At the HISS level, O(i) in 4H-SiC (net spin 1 μB at charge +1 and 0 μB at charge 0, in a metastable form at charge 0) shows a generalized coordinate change ΔQ, charge states +1/0 of 3.64 amu^½ Å and a ΔR_max between charge states +1 and 0 of 0.46 Å.
At the DFT (r2SCAN) level, O(P) in GaP (net spin 0 μB at charge +1 and 1 μB at charge 0) (remark: this level is far from its measurements) shows a generalized coordinate change ΔQ, charge states +1/0 of 3.43 amu^½ Å and a ΔR_max between charge states +1 and 0 of 0.38 Å.
According to DFT (r2SCAN), interstitial K in α-quartz SiO2 (space group P3221) (net spin 1 μB at charge 0 and 0 μB at charge -1, in a metastable form at charge 0) (remark: one charge is never the lowest (negative U)) has a generalized coordinate change ΔQ, charge states 0/-1 of 6.31 amu^½ Å and a ΔR_max between charge states 0 and -1 of 0.44 Å.
At the DD-r2SCAN level, Cr on Ga's site in beta-Ga2O3 (space group C2/m) (on the Ga site with 4 O neighbours at a mean 1.84 Å, net spin 1 μB at charge +2 and 2 μB at charge +1, in a metastable form at charge +1) shows a generalized coordinate change ΔQ, charge states +2/+1 of 1.90 amu^½ Å and a ΔR_max between charge states +2 and +1 of 0.11 Å.
At the DFT (r2SCAN) level, Zn(i) in Ge (net spin 0 μB at charge +2 and 1 μB at charge +1) (remark: one charge would lose its carrier to a band) shows a generalized coordinate change ΔQ, charge states +2/+1 of 0.54 amu^½ Å and a ΔR_max between charge states +2 and +1 of 0.01 Å.
According to DFT (r2SCAN), the V(O)–Zr(Hf) complex in m-HfO2 (on the O site with 3 Hf neighbours at a mean 2.08 Å, net spin 0 μB at charge +2 and 1 μB at charge +1) has a generalized coordinate change ΔQ, charge states +2/+1 of 3.18 amu^½ Å and a ΔR_max between charge states +2 and +1 of 0.20 Å.
At the HISS level, Ag(i) in beta-Si3N4 (net spin 0 μB at charge -1 and 1 μB at charge -2) (remark: one charge is never the lowest (negative U)) shows a generalized coordinate change ΔQ, charge states -1/-2 of 5.06 amu^½ Å and a ΔR_max between charge states -1 and -2 of 0.61 Å.
According to hybrid DFT (HSE06), extra O atom at an interstitial site near the amorphous HfO2/amorphous InGaZnO4 interface (1.8 Å into the amorphous HfO2 from interface 1, bonded to 3 Hf at charge +2, bonded to 1 Ga + 2 Hf + 1 In at charge -2) (remark: one site in one model; a metastable level; the defect moves or rebonds away from this site; its depth differs with its charge; this method missed its lab check; includes rebonding) has an offset ΔQ of the potential energy minima in the configuration coordinate diagram, -1/-2 of 32.1 amu^½ Å.
At the hybrid DFT (HSE06) level, O vacancy near the amorphous ZrO2/amorphous Al2O3 interface (0.3 Å into the amorphous Al2O3 from interface 2, at a site bonded to 1 Al + 2 Zr) (remark: one site in one model; the defect moves or rebonds away from this site; not converged with the cell's size; a lower structure may be missing; this method missed its lab check; includes rebonding) shows an offset ΔQ of the potential energy minima in the configuration coordinate diagram, +2/0 of 16.7 amu^½ Å.
At the HISS level, Ga(Hf) in HfZrO4 (space group #7) (net spin 2 μB at charge +1 and 1 μB at charge 0, in a metastable form at charge +1) (remark: the same atoms are lower as another defect) shows a generalized coordinate change ΔQ, charge states +1/0 of 3.42 amu^½ Å and a ΔR_max between charge states +1 and 0 of 0.17 Å.
At the hybrid DFT (HSE06) level, O vacancy near the amorphous HfO2/amorphous InGaZn4O7 interface (2.0 Å into the amorphous InGaZn4O7 from interface 2, at a site bonded to 1 Ga + 1 In + 2 Zn) (remark: one site in one model; one charge is only metastable; the glass itself may hold the carrier; the defect moves or rebonds away from this site; includes a wider rearrangement of the stack; a lower structure may be missing; this method missed its lab check; includes rebonding) shows an offset ΔQ of the potential energy minima in the configuration coordinate diagram, +2/0 of 34.0 amu^½ Å.
According to HISS, Pt on Ga's site in wurtzite GaN (space group P63mc) (net spin 2 μB at charge +1 and 3 μB at charge 0) has a generalized coordinate change ΔQ, charge states +1/0 of 1.61 amu^½ Å and a ΔR_max between charge states +1 and 0 of 0.18 Å.